DFT results

Si-terminated Mo$_3$Si(110) with an adlayer of OH, cell cross-section 1.35 nm^2 by rev-vdW-DF2 (remark: not checked against measurements; lies above a mixture of thinner and denser layers in rev-vdW-DF2) => mean formation energy per adsorbate (3.0 per nm², against H2O(g) and H2(g)) -0.85 eV, mean formation energy per adsorbate (5.9 per nm², against H2O(g) and H2(g)) -0.84 eV
H-decorated C_Si near the (001) Si–SiO$_2$ interface, 3.8 Å on the silicon side of interface no. 1 by r2SCAN meta-GGA (remark: one site in one model; this method missed its lab check) => C-H bond length (charge state 0) 1.114 Å, harmonic C-H stretch wavenumber (charge state 0) 2702 cm-1, anharmonic C-H stretch wavenumber (charge state 0) 2427 cm-1, harmonic C-D stretch wavenumber (charge state 0) 1984 cm-1, anharmonic C-D stretch wavenumber (charge state 0) 1842 cm-1
aqueous half-reaction [Cu(C2H8N2)(H2O)3]²⁺ + e⁻ ⇌ [Cu(C2H8N2)(H2O)]⁺ + 2 H2O, ligand, in any protonation state: ethylenediamine by PBE0-D3(BJ)/SMD//B3LYP-D4 with no outer waters and a literature proton hydration energy (remark: the same calculation in ωB97M-V/SMD missed its lab check; the method's mean absolute error on like measurements is 0.38 V) => standard reduction potential vs SHE 0.13 V
β-Si$_3$N$_4$(0001), surface coverage 6.0 NH$_2$ nm⁻² and 6.0 NH nm⁻², reaction N-SiH3* + H → N-SiH2* + H2 (hydrogen abstraction by a radical; following N-H* + SiH3(NiPr2) → N-SiH3* + HNiPr2; the grafted Si is bonded to one NH of the surface), periodic surface cell, 1.50 nm² by ωB97M-V//r2SCAN+rVV10 (remark: not checked against measurements) => reaction energy (from the separated reactants to the separated products) -0.55 eV, reaction energy (from the separated reactants to the adsorbed products, before desorption) -0.60 eV, desorption energy of the gaseous product 0.05 eV
the reaction AlCl* + H* → Al* + HCl* on Al/Rh-terminated RhAl(110) by harmonic transition-state theory on rev-vdW-DF2 (remark: this method missed its lab check on barriers; no saddle, and the path may rise further) => log10 of the forward rate constant in s⁻¹ (200 °C, per site at unit coverages) -10.3, log10 of the forward rate constant in s⁻¹ (300 °C, per site at unit coverages) -6.1, log10 of the forward rate constant in s⁻¹ (400 °C, per site at unit coverages) -3.2, log10 of the backward rate constant in s⁻¹ (300 °C, per site at unit coverages) 12.8
bare Cu(100) surface, ordered monolayer of the phosphonic acid C10H6F17O3P (R-PO(OH)2 → RPO3H* + ½ H2, R = 1H,1H,2H,2H-perfluorodecyl), 2.25 molecules per square nanometre, with 1 in the computational cell by optB88-vdW on rev-vdW-DF2 geometries (remark: not checked against measurements) => reaction energy per molecule (from the uncoated surface and the gas, negative if favourable) -2.61 eV
amorphous In-Zn-O with In:Zn = 1:1, H atom (neighbours Zn at 1.76 Å (which has 3 O), In at 1.97 Å (5 O); nearest O at 2.72 and 2.75 Å) at an O vacancy holding one H (charge +1; as H on metal; the missing O was bonded to 1 In and 3 Zn; nearest metals Zn at 1.7 Å, In at 2.2 Å, Zn at 2.4 Å, Zn at 2.5 Å and In at 3.3 Å) by r2SCAN meta-GGA (remark: such values missed their lab check, which had only other elements; a learned potential made the glass) => quadrupole coupling C_Q of ²H 0.054 MHz, field-gradient asymmetry η 0.17
gas-phase dissociative electron attachment e⁻ + SiMe(SiH3) → SiMe + SiH3⁻ by ωB97M-V//ωB97X-D3(BJ) (remark: not checked against measurements) => thermochemical threshold energy at 0 K 1.18 eV
rock salt Al0.67Sc0.33N with Be on 2.08% of the cation sites and O on 2.08% of the anion sites, stress-free, one quasi-random Al31Sc16BeN47O cell by r2SCAN+rVV10 (remark: not checked against measurements) => lattice constant a 4.211 Å
the reaction Al(CH3)Cl* → AlCl* + CH3* on W(110) by RPBE//rev-vdW-DF2 (remark: this method puts whole depositions too far uphill; a bond is so stretched that an adsorbate may be little more than its pieces) => reaction energy (each species adsorbed separately) -0.31 eV
F-covered Pt(111) (0.9 F atoms per nm² on the terrace), etch step *Pt + *F → PtF(g) (the Pt is an adatom, and takes F from the terrace), 1.07 nm^2 surface supercell by r2SCAN+rVV10 (remark: not checked against measurements; another form of the site takes a further ligand with no barrier; its electronic state is in doubt; the saddle may be that of another motion) => activation barrier 0.22 eV, reverse barrier (from the adsorbed products) 1.10 eV
alpha-SnO (space group P4/nmm, #129), interstitial Co atom by DD-RSH-CAM (remark: an unsure finite-size correction; a lower state may be missing; less sure for a partly filled d or f shell; a charge may not be stable; the host's gap may be too wide; this method missed its lab check) => transition level above valence band (+2/+1) 0.07 eV, transition level below conduction band (+2/+1) 0.43 eV
amorphous Ga-Zn-O with Ga:Zn = 1:2, O atom (neighbours Ga at 1.84 Å (which has 4 O), Ga at 1.92 Å (4 O), Zn at 1.97 Å (4 O), Zn at 2.42 Å (5 O)), pristine, quenched model 1 by r2SCAN ΔSCF (remark: not checked against measurements; a learned potential made the glass) => core-level O 1s binding-energy shift (relative to its element's mean in the defect-free film) 0.33 eV
neutral He atom interacting with a neutral Y atom in vacuum, lowest-energy state found, with respect to the isolated atoms by scalar-relativistic Hartree-Fock (remark: not checked against measurements) => interaction energy (1.3 Å apart) 7.971 eV, interaction energy (1.4 Å apart) 5.453 eV, interaction energy (1.5 Å apart) 3.744 eV, interaction energy (1.6 Å apart) 2.599 eV, interaction energy (1.8 Å apart) 1.343 eV, interaction energy (2 Å apart) 0.799 eV
HCl + bare diamond(100)-(2×1) symmetric-dimer system, coverage 0.99 per nm², reacted: split into Cl (on C) and H (on C), 1 Cl-H bond opened by rev-vdW-DF2//r2SCAN+rVV10 (remark: the same calculation in r2SCAN+rVV10 missed its lab check; other products may be lower) => reactive adsorption energy from the gas (negative if exothermic) -2.28 eV
thermal ALD of CuAl2 on Al-terminated θ-CuAl2(001) from Cu(P(CH3)3)(acac), then Al(CH3)3, then H2, doses: 10 Pa for 2 s then 100 Pa for 10 s then 100 Pa for 10 s, with 5 s purges, acac: acetylacetonate by a mean-field microkinetic model on r2SCAN+rVV10//rev-vdW-DF2 (worse than guessing on published processes) (remark: this model missed its lab check; the precursor already loosens a ligand as it lands; the model has no sink for the precursor's carbon, so any that stays limits growth; saturation is unsure, as dense layers rebuild the surface; no growth of CuAl2, with solid Al2O3 favoured; that may be false, as this functional puts deposition too far uphill; the co-reactant alone keeps depositing its own metal; not yet steady) => net Al growth per cycle (300 °C) 0.76 atoms/nm², net Cu growth per cycle (300 °C) 0.032 atoms/nm²